Calculated properties

a wurtzite Al0.67Sc0.33N(0001) thin-film capacitor with its top and bottom Pt(111) electrodes shorted together (8 cation planes, ordered alloy, rarer cation in zigzag chains, fcc Pt strained to fit, abrupt single-domain slab, outermost cation plane at the top interface entirely replaced by Ga, P pointing away from the top interface) was studied in RPBE on r2SCAN+rVV10 geometries (remark: not checked against measurements), where its out-of-plane electric field in the film (negative if it opposes the polarization) equals 3.2 MV/cm.
tungsten interstitial in amorphous HfO2 (charge state +4, ground-state site in each structural model, averaged over models) was studied in r2SCAN (remark: this method missed its lab check; a learned potential made the glass), where its distance from W to its nearest atom equals 1.84 Å.
free-standing single layer of 1T-HfS2 with one adsorbed silver atom was studied in dielectric-dependent range-separated hybrid r2SCAN, where its most stable charge with Fermi level in mid gap equals 1 e, its highest stable charge equals 1 e and its lowest stable charge equals 0.00 e.
the reaction Al(CH3CH(CH2)CH3)2Cl* → Al(CH3CH(CH2)CH3)2* + Cl* on Al/Cu-terminated η2-CuAl(001) (axes b < c < a) was studied in harmonic transition-state theory on RPBE//rev-vdW-DF2, where its log10 of the forward rate constant in s⁻¹ (200 °C) equals 9.0, its log10 of the forward rate constant in s⁻¹ (300 °C) equals 9.7, its log10 of the forward rate constant in s⁻¹ (400 °C) equals 10.3, its log10 of the backward rate constant in s⁻¹ (300 °C, per site at unit coverages) equals 9.8 and its log10 of the reaction probability per collision from the gas (300 °C) equals -6.4.
Within r2SCAN ΔSCF on r2SCAN+rVV10 geometries, a surface Rh atom (bonded to 9 Rh, and to Cl and W of the adsorbate; 0.1 Å above the adsorbate-free surface's top heavy atom; one of 2 alike) beside the adsorbed product of the step WCl5 → WCl4* + Cl* on adsorbate-free Rh (111) facet (coverage = 1.01/nm2) (remark: its lab check passed, but had no case like this; the product may have lower forms) is found to have a core-level Rh 3d5/2 binding energy (from the Fermi level, calibrated to one measured line) of 307.00 eV, a core-level Rh 3d5/2 binding-energy shift (relative to the substrate's own line) of -0.22 eV, an initial-state part of the Rh 3d5/2 shift (relative to the substrate's own line) of -0.33 eV and a final-state (screening) part of the Rh 3d5/2 shift (relative to the substrate's own line) of 0.11 eV.
The reaction Si-O + NH3 → Si-NH2 + H-O of one molecule with one Si-O bond in SiOₓ (amorphous, x = 1.5, cell formula Si44O66) (lowest-lying among such bonds considered) was studied in rev-vdW-DF2 on r2SCAN+rVV10 geometries (remark: the same calculation in r2SCAN+rVV10 missed its lab check on reaction energies; the glass is a bond-switching model), where its reaction energy (from the free gas and the empty glass, negative if favourable) equals 0.03 eV.
Within optB88-vdW//rev-vdW-DF2, the reaction CH3OH* → CH3O* + H* on Ir(211) precovered with 1.6 (Cp) per nm² (1.82 nm² cell) (remark: the same calculation in rev-vdW-DF2 missed its lab check on clean surfaces' barriers; the clean surface's cell may differ in width) is found to have an energy of the transition state less that on the clean surface, both relative to the gas of 0.05 eV.
Within r2SCAN, B trapped at a vacancy of Ta in Ta2AlC in P63/mmc (B next to 2 Al and 4 Ta, one Al atom moved from its own site to a site of Ta) is found to have a vibrational energy ħω of B in the fixed host (lowest of three modes) of 28 meV, a vibrational energy ħω of B in the fixed host (middle of three modes) of 39 meV and a vibrational energy ħω of B in the fixed host (highest of three modes) of 40 meV.
Within r2SCAN, an Au interstitial (Au_i) in zinc blende GaP (in the lowest-energy configuration along its migration path) (remark: a rival form or path lies close; not checked against measurements) is found to have a lowest principal value of the elastic dipole (positive if it expands the crystal) (charge +1, Fermi level at the valence band top) of 10.2 eV, a middle principal value of the elastic dipole (positive if it expands the crystal) (charge +1, Fermi level at the valence band top) of 10.9 eV and a highest principal value of the elastic dipole (positive if it expands the crystal) (charge +1, Fermi level at the valence band top) of 18.9 eV.
Within PBEsol ΔSCF on r2SCAN+rVV10 geometries, a surface Cu atom (bonded to 9 Cu, and to Si of the adsorbate; level with the adsorbate-free surface's top heavy atom) beside reacted SiH2Br2 (split into BrH2Si (on Cu) and Br (on Cu)) on adsorbate-free Cu (111) facet (coverage = 1.14/nm2) (remark: its lab check passed, but had no case like this; other products may be lower) is found to have a core-level Cu 2p3/2 binding energy (from the Fermi level, calibrated to one measured line) of 933.07 eV and a core-level Cu 2p3/2 binding-energy shift (relative to the substrate's own line) of 0.26 eV.
Within rev-vdW-DF2, the reaction Ni(CH2CHCH2)(Cp)* → Ni(CH2CHCH)(Cp)* + H* on Al/Ni-terminated NiAl(110) precovered with 22.4 Ni per nm² (A = 0.94 nm²) (remark: this method missed its lab check on clean surfaces' barriers; the surface itself rearranges; the layer rearranges into a higher form than its reference, and a lower one may exist; only an estimate, as no saddle converged) is found to have an energy of the transition state relative to the gas-phase reactant of -2.60 eV.
An O atom (bonded to 4 In; 2.59 Å from the defect) at interstitial H (charge -1; as H on metal; nearest metals In at 1.9 Å, In at 1.9 Å, In at 2.5 Å, In at 3.1 Å and In at 3.4 Å) in a-InZnO (In:Zn = 2:1) was studied in LAK on r2SCAN geometries (remark: such values missed their lab check; a learned potential made the glass; the structure isn't a minimum in HSE06; usually not the lowest form at this charge; includes a lasting rearrangement of the glass), where its quadrupole coupling C_Q of ¹⁷O equals 2.87 MHz.
The reaction O-H* + VCp2 → O-V(C5H5)* + CpH (first ligand exchange) on hydroxylated α-cristobalite SiO2(101) with 4.9 single silanols per nm² (surface supercell of 1.63 nm²) was studied in RPBE//r2SCAN+rVV10 (remark: not checked against measurements), where its adsorption energy before reaction (negative if bound) equals 0.30 eV and its reaction energy (from the separated reactants to the separated products, at the best site found) equals 0.77 eV.
the reaction RuO(EtCp)* → RuO* + (EtCp)* on Ru(10-11) was studied in harmonic transition-state theory on RPBE//rev-vdW-DF2 (remark: DFT didn't follow the whole path), where its log10 of the forward rate constant in s⁻¹ (200 °C) equals -7.1, its log10 of the forward rate constant in s⁻¹ (300 °C) equals -3.8, its log10 of the forward rate constant in s⁻¹ (400 °C) equals -1.5 and its log10 of the backward rate constant in s⁻¹ (300 °C, per site at unit coverages) equals -0.4.
Interstitial Cu at the Ga core of the 30° Shockley partial in GaSb in F-43m (Burgers vector 1/6⟨112⟩, line along ⟨110⟩, glide plane (111), core structure: glide set, with its core atoms paired along the line, one defect per 17.3 Å of line) was studied in r2SCAN (remark: this method missed its lab check in Si; includes the potential of a charged line, which depends on the cell), where its binding energy to the dislocation (positive if they attract, charge +1) equals 0.49 eV.
Within r2SCAN+rVV10, the etch step (*NH)2(*O)Si(OH) + HF(g) + H2O(g) → (*NH)2SiF(OH) + *OH + H2O(g) (HF breaking the Si-O back bond, with H2O as the proton's relay) on amorphous Si2N2O with NH2, OH and NH surface densities of 1.7, 3.4 and 3.4 nm⁻², respectively (reacting Si: initial d(Si-O) = 1.62, 1.66 Å, d(Si-N) = 1.70, 1.73 Å, 1.66 Å bond broken, 1.18 nm² supercell) (remark: one patch of a glass that a learned potential made; one site of one small amorphous model; the surface is metastable, as it has a lower form) is found to have a highest occupied level of the slab (before the step, relative to vacuum) of -5.58 eV, a lowest unoccupied level of the slab (before the step, relative to vacuum) of -1.15 eV, a change in the cell's outward dipole (at the transition state, from the surface before the step) of 0.09 e Å and a Hirshfeld charge of the reacting Si atom (at the transition state) of 0.51 e.
gaseous Ti(NHMe)(OMe)3 (name: trimethoxo(methylamido)titanium) was studied in binary-encounter-Bethe (BEB) theory on G0W0 levels//ωB97X-D3(BJ) (remark: not checked against measurements), where its electron-impact ionization rate coefficient (Maxwellian electrons, kT = 2 eV) equals 6.3e-16 m³/s, its electron-impact ionization rate coefficient (Maxwellian electrons, kT = 3 eV) equals 4.9e-15 m³/s, its electron-impact ionization rate coefficient (Maxwellian electrons, kT = 5 eV) equals 3.2e-14 m³/s and its electron-impact ionization rate coefficient (Maxwellian electrons, kT = 10 eV) equals 1.6e-13 m³/s.
W on Ga's site with added H (charge +3; spin moment 1 μB; 6.8 Å into the amorphous InGaZnO4 from the interface; nearest its centre are O at 1.1 Å, H at 1.5 Å and W at 1.5 Å) in a stack of amorphous SiO2 on an amorphous InGaZnO4 substrate was studied in PBEsol on HSE06 geometries (remark: atoms' shifts narrowly missed their lab check; one small model of the interface; includes a wider rearrangement of the stack; an unsure alignment), where its initial-state O 1s binding-energy shift caused by the defect (one atom 3.9 Å from the defect's centre) equals 0.66 eV, its initial-state O 1s binding-energy shift caused by the defect (one atom 4.0 Å from the defect's centre) equals 0.66 eV, its initial-state Ga 2p binding-energy shift caused by the defect (one atom 4.1 Å from the defect's centre) equals 0.57 eV, its initial-state Zn 2p binding-energy shift caused by the defect (one atom 4.3 Å from the defect's centre) equals 0.80 eV and its initial-state Zn 2p binding-energy shift caused by the defect (one atom 4.4 Å from the defect's centre) equals 0.42 eV.
Within HISS, a substitutional chlorine impurity (Cl_O) in an amorphous oxide of In and Zn in the atomic ratio 1:5 (on a host O site, original nearest neighbours Zn (2.00 Å), Zn (2.11 Å), In (2.15 Å) and In (2.21 Å)) (remark: a learned potential made the glass; not checked against measurements; one site in one model; may include the glass's own relaxation) is found to have a Fermi level, counted upwards from the conduction band minimum, at which the ion takes two electrons and parts into a neutral O vacancy and a distant ion (charge +1) of 0.10 eV.
Within ωB97X-D3(BJ), the gas-phase protolysis Pt(CH3)3Cp + CH3OH → Pt(CH3O)(CH3)3 + CpH is found to have a Pt-C distance (reacting bond in the first reactant) of 2.32 Å, a Pt-C Mayer bond order (reacting bond in the first reactant) of 1.37, a Hirshfeld charge on the Pt in the first reactant of 0.49 e, a H-O distance (reacting bond in the second reactant) of 0.96 Å and a H-O Mayer bond order (reacting bond in the second reactant) of 0.98.
Within ωB97X-D3(BJ), the gas-phase protolysis GeCl3OCH3 + CH3OH → GeCl2(OCH3)2 + HCl is found to have a reaction entropy at 298 K and 1 bar of -27.1 J/(mol K) and a zero-point contribution to the reaction enthalpy of -9.2 kJ/mol.
The complex formed by Sn substituting for Hf and W substituting for Hf (Sn_Hf–W_Hf) in baddeleyite-type HfO2 (charge -1, spin 1/2, about C1 symmetry, nucleus: Sn with 6 O at 2.06 to 2.39 Å, part of the defect, 3.43 Å from the atom with the most spin) was studied in DD-PBE0 on HSE06 geometries (remark: this charge is never the stable one; may be spin-contaminated; the isotropic part lacks core polarization), where its isotropic ¹¹⁹Sn hyperfine coupling a equals 22994 MHz and its axial ¹¹⁹Sn hyperfine coupling b (A∥ = a + 2b) equals 85.3 MHz.
Within r2SCAN, an In atom (bonded to 4 O; 3.61 Å from the defect) at an O vacancy with one H 2.5 Å away (charge -1; as H on metal; the missing O was bonded to 4 In; the metals nearest to the vacant site are In at 1.9 Å, In at 2.0 Å, In at 2.0 Å, In at 2.4 Å and In at 3.7 Å) in amorphous 4:1:1 indium-gallium-zinc oxide (remark: such values missed their lab check, which had only other elements; a learned potential made the glass; the structure isn't a minimum in HSE06; it may ionize in a larger cell; metals trap two of the electrons, and in HSE06 such forms are almost never as stable as charge +1; includes a lasting rearrangement of the glass) is found to have a quadrupole coupling C_Q of ¹¹⁵In of -261 MHz and a field-gradient asymmetry η of 0.79.
Within DD-RSH-CAM, a B interstitial (B_i) in Mg3CdTe4 in #215 (chemically ordered alloy) (remark: a lower state may be missing; a further charge may be stable; this method missed its lab check) is found to have a highest stable charge of 3 e.